First-principles data

PBEsol+DMFT run on VMgI4 (R-3m) finished: largest local d moment surviving at long times in the paramagnet = 3.024 Bohr magnetons, largest instantaneous d-electron local moment = 3.115 Bohr magnetons
PBEsol+DMFT run on RuCr3VMn3 (Pmmm) finished: largest local d moment surviving at long times in the paramagnet = 1.869 Bohr magnetons, largest instantaneous d-electron local moment = 2.607 Bohr magnetons
PBEsol+DMFT run on LiNbO3-type MgTiO3 (R3c), Te substituting for Mg, 1 in 8 finished: largest local d moment surviving at long times in the paramagnet = 0.597 Bohr magnetons, largest instantaneous d-electron local moment = 1.291 Bohr magnetons
PBEsol+DMFT run on Ti2CN (P3m1) finished: largest local d moment surviving at long times in the paramagnet = 0.092 Bohr magnetons, largest instantaneous d-electron local moment = 1.503 Bohr magnetons
PBEsol+DMFT run on Zr6FeAs2 (P31m), Si substituting for As, 1 in 6 finished: largest local d moment surviving at long times in the paramagnet = 0.352 Bohr magnetons, largest instantaneous d-electron local moment = 1.791 Bohr magnetons
PBEsol+DMFT run on ordered Mo0.5W1.5CoNi4Cu (I4/mmm) finished: largest local d moment surviving at long times in the paramagnet = 0.549 Bohr magnetons, largest instantaneous d-electron local moment = 1.858 Bohr magnetons, quasiparticle mass renormalisation = 1.262
PBEsol+DMFT run on stannite-type SnCdCu2Se4, Ru replacing Cu, 1 out of 8 finished: largest local d moment surviving at long times in the paramagnet = 1.927 Bohr magnetons, largest instantaneous d-electron local moment = 2.234 Bohr magnetons
PBEsol+DMFT run on SnNb(010) surface (Cmcm), 10.2 Å slab finished: largest local d moment surviving at long times in the paramagnet = 0.166 Bohr magnetons, largest instantaneous d-electron local moment = 1.774 Bohr magnetons, quasiparticle mass renormalisation = 1.105